Calculated properties

hybrid DFT (HSE06) predicts that rhombohedral NaBiSe2 (sodium bismuth selenide) (No. 166) has a calculated band gap of 1.70 eV. r²SCAN+rVV10 gives monoclinic Ta3O7F (No. 13) a volume of 12.0 Å³/atom. hybrid DFT (HSE06) predicts that K2RhCl5·H2O (Pnma) has a calculated least direct gap of 3.11 eV. r²SCAN+rVV10 gives rhombohedral ZnZr(BO3)2 (No. 148) a volume of 9.8 Å³/atom. r²SCAN+rVV10 predicts that monoclinic YCI (No. 12) has a least plasma energy over polarisations of 0.58 eV, a share of sunlight that a flat surface absorbs of 61 %, a plasmonic quality −ε1/ε2 at 633 nm of 0.00 and a reflectance at 633 nm of 33 %. hybrid DFT (HSE06) predicts that monoclinic lead tellurate (PbTeO4) (No. 15) has a formation energy of -1.02 eV/atom. Boltzmann equation in PET-MAD, on a structure that the potential relaxed and DFT didn't predicts that tetragonal AgGaSnSe4 (silver gallium tin selenide) (No. 82) (temperature: 300) has a share of the lattice thermal conductivity that is tunnelling between modes at 300 K by the Boltzmann equation in a learned potential of 2 %, a share of the heat-carrying phonons' scattering that is by four-phonon collisions at 300 K by the Boltzmann equation in a learned potential of 23 % and a free path beyond which half of the heat is carried at 300 K by the Boltzmann equation in a learned potential of 96.8 nm. hybrid DFT (HSE06) gives orthorhombic NaAgSe (sodium silver selenide) (No. 29) a calculated least direct gap of 1.44 eV. a learned potential, harmonic, on a structure that the potential relaxed and DFT didn't gives LaTc4Si2 (Cmmm) a lowest optical phonon at Γ (negative if imaginary) by a learned potential of 124 cm⁻¹, a highest phonon at Γ without the LO shift by a learned potential of 348 cm⁻¹, a lowest phonon among the waves that double the cell (negative if imaginary) by a learned potential of 74 cm⁻¹, a most imaginary phonon (negative, or 0 if there is none) by a learned potential of 0 cm⁻¹, a top of the phonon spectrum by a learned potential of 375 cm⁻¹ and a mean phonon frequency by a learned potential of 220 cm⁻¹. DFT (r2SCAN) gives monoclinic strontium tellurite (SrTeO3) (No. 14) a net magnetic moment of 0.00 μB/atom. DFT (r2SCAN) predicts that tetragonal RbPN2 (No. 122) has a density of 4.58 g/cm³, an energy above competing phases of 27 meV/atom and a cohesive energy of 4.06 eV/atom. vdW-DF3-opt2 gives tetragonal Li2CdGeS4 (No. 82) a density of 3.20 g/cm³ and an energy above competing phases of 9 meV/atom. r²SCAN+rVV10 predicts that orthorhombic YCoC2 (yttrium cobalt carbide) (No. 38) has a volume of 11.8 Å³/atom. hybrid DFT (HSE06) predicts that cubic Rb2PdH6 (rubidium palladium hydride) (No. 225) has a calculated least direct gap of 4.50 eV. r²SCAN+rVV10 gives H5O2F (P21) a density of 1.44 g/cm³, an energy above competing phases of 19 meV/atom and a cohesive energy of 3.52 eV/atom. DFT (r2SCAN) predicts that orthorhombic KCu4Te5 (potassium copper telluride) (No. 71) has a volume of 27.6 Å³/atom.